PBEsol run on BLaPt3 [Pm, monoclinic], neutral Pt vacancy (12-fold site), 30-atom supercell, referenced to the pure elements finished: formation energy = 2.4 eV
SevenNet-l3i5 (machine-learned potential) run on CoInSn [P4/mbm, tetragonal] finished: formation energy = -0.1 eV/atom
r2SCAN run on AlB2-type NbB2 [P6/mmm] finished: density of states within about 0.4 eV of the Fermi level = 0.315 states/eV per atom
r2SCAN-L run on ClMo3S7Zr [P1, triclinic], distant dopant pair (remark: doubtful: it includes the strain energy of another functional's geometry) finished: interaction energy of the pair (negative for attraction) = 1.619 eV
r2SCAN run on Hg4Ag2Pd3 [Fmm2] finished: density = 13.49 g/cm³, mean distance to the nearest neighbour = 2.836 Å, lattice constant a = 4.186 Å, lattice constant b = 12.72 Å, lattice constant c = 12.36 Å, mean distance from Ag to its 12 nearest neighbours = 2.924 Å
r2SCAN+SOC run on CdGa2La2Zn2 [C2/m, monoclinic] (remark: doubtful: it includes the strain energy of another functional's geometry) finished: energy of mixing from La2Zn3Ga2 and La2Cd3Ga2 in the C2/m structure = -26.07 meV/atom
BEEF-vdW run on HfFe6Ga6 [Immm], neutral Fe vacancy (site 2 of 2), 26-atom cell finished: density of states within about 0.4 eV of the Fermi level = 0.654 states/eV per atom, spin polarisation near the Fermi level = -17.38 %, net spin moment of the cell = 20.29 μB, largest spin moment on one atom = 2.093 μB
PBEsol+DMFT run on BaMnP2Se8 [P-3], Si substituting for P, 1 in 6 finished: largest lasting moment of a d shell in the paramagnet = 3.512 μB, largest instantaneous moment of a d shell = 3.712 μB
LDA run on AlB2-type B2Ti [P6/mmm, hexagonal], Ti-site Al, on 1 of 8 sublattice sites finished: density of states within about 0.4 eV of the Fermi level = 0.140 states/eV per atom
HSE06 run on MgLa2InN [P4/mmm], neutral Mg vacancy, 30-atom cell, from the pure elements (remark: doubtful: it includes the strain energy of another functional's geometry) finished: formation energy = 1.4 eV
HSE06 run on Mo2O3, (10-11) film, approx. thickness 10 Å, S instead of the outermost O finished: calculated band gap = 0.0 eV
LDA run on GaInS2Se [Cmc21, orthorhombic] finished: volume = 22 Å³/atom
HSE06 run on CsRu2As2 [I4/mmm], neutral O interstitial, 25-atom cell, from the pure elements (remark: doubtful: it includes the strain energy of another functional's geometry) finished: formation energy = -2.1 eV
B3LYP run on Na2HgGeS4 [Fmm2] finished: calculated band gap = 2.6 eV
HSE06 run on CaCuLaSSe2 [Cmcm, orthorhombic], neutral Cu vacancy, supercell of 36 atoms (remark: doubtful: the run may have ended in a false, metastable or unconverged electronic or spin state) finished: calculated widest gap near the Fermi level = 1.846 eV, calculated gap between filled and empty levels = 0.000 eV
HSE06 run on Al2CuO4 [I41/amd, tetragonal], Cu-site Se, on 1 of 4 sublattice sites finished: density of states within about 0.4 eV of the Fermi level = 0.118 states/eV per atom, spin polarisation near the Fermi level = -82.87 %, net spin moment of the cell = 1.009 μB, largest spin moment on one atom = 0.380 μB
r2SCAN run on Fe2Pt3Ni [P4/mmm], (101) surface, 10.4 Å film finished: density of states within about 0.2 eV of the Fermi level = 0.724 states/eV per atom, spin polarisation near the Fermi level = -53.65 %, largest spin moment on one atom = 3.375 μB
optPBE-vdW run on HfNiSi3(100) [Cmmm, orthorhombic], film 7.7 angstroms in thickness finished: calculated band gap = 0.0 eV
HSE06 run on ordered In2S1.5Se1.5(100) [C2, monoclinic], film 4.9 angstroms in thickness finished: calculated smallest direct gap = 1.603 eV
PET-MAD-S 1.6 (machine-learned potential) run on Ga3Rh2Ru [P4/mmm, tetragonal] finished: lowest optical phonon at the zone centre (negative if imaginary) = 83.81 cm⁻¹
r2SCAN run on GeSi2Sn3(010) [Cm, monoclinic], 4.2-Å-thick slab passivated with hydrogen finished: electron affinity = 3.0 eV
HSE06 run on C2N2NbTi3 [Pm, monoclinic], neutral antisite Nb on the Ti sublattice (site 2 of 4), 32-atom supercell, referenced to the pure elements (remark: doubtful: it includes the strain energy of another functional's geometry) finished: formation energy = 1.2 eV
HSE12s run on TaRu, (010) film, about 10 Å thick finished: work function = 3.9 eV
HSE12s run on Al4Ge2Mg2Rh [C2/m, monoclinic], Al-site Sn, on 1 of 16 sublattice sites finished: density of states within about 0.4 eV of the Fermi level = 0.217 states/eV per atom
PBEsol run on O4RbRe(001) [I41/a, tetragonal], film 16.2 angstroms in thickness finished: surface energy = 0.1 J/m2
r2SCAN-L run on Al8As12GaIn3 [Cm, monoclinic] finished: mean electron effective mass = 0.10 m_e
LDA run on AuBaBiPtSb [P21/m, monoclinic] finished: density of states within about 0.4 eV of the Fermi level = 0.358 states/eV per atom
TM run on K2Na2HgAs2 [R-3m] finished: mean electron effective mass = 0.23 m_e
HSE06 run on PdSiSr [P213, cubic], Pd-site Ag, on 1 of 16 sublattice sites finished: density of states within about 0.4 eV of the Fermi level = 0.242 states/eV per atom
MS0 run on Al8GaInN10 [P4/m, tetragonal] finished: mean electron effective mass = 0.40 m_e
MACE-MPA-0 (machine-learned potential) run on ZrAuCu4 [F-43m], neutral Cu-on-Zr antisite, 24-atom cell, from the pure elements finished: formation energy = 2.0 eV
r2SCAN run on RhSn2 [Fm-3m, cubic], Sn-site Al, on 1 of 16 sublattice sites finished: density of states within about 0.4 eV of the Fermi level = 0.397 states/eV per atom